compound; system; method; remark; CTL (+2/+1) referenced to the VBM of single-layer WS2 [eV]
O vacancy with added H near the interface of amorphous HfO2 on monolayer WS2; 1.1 Å from interface 1 on the amorphous HfO2 side; HSE06+D3(BJ); "one site in one model; a metastable level; the passivant doesn't stay bonded at the defect; this method missed its lab check"; 0.05